Calculated properties

r²SCAN+rVV10 predicts that UTiO5 (space group Pma2) has a crystallographic density D_x of 6.56 g/cc, an E_hull (compound itself excluded from the hull) of 106 meV/atom and a cohesive energy per atom of 6.79 eV/atom.

In the lab, LaFeO3 (orthorhombic perovskite, Pbnm, Pnma) shows a density of 6.705 g/cm³ (powder, XRD Rietveld refinement). r²SCAN+U gives LaFeO3 (space group P31c) a crystallographic density D_x of 6.32 g/cc.

As measured, ReTlO4 (phase not stated) has a density of 6.89 g/cm³. DFT (r2SCAN) predicts that ReTlO4 (space group I4_1/amd) has a crystallographic density D_x of 6.02 g/cc, an E_hull (compound itself excluded from the hull) of 32 meV/atom and a cohesive energy per atom of 5.08 eV/atom.

r²SCAN+rVV10 predicts that NiBO3 (space group R-3) has a crystallographic density D_x of 4.79 g/cc, an E_hull (compound itself excluded from the hull) of 28 meV/atom and a cohesive energy per atom of 5.78 eV/atom.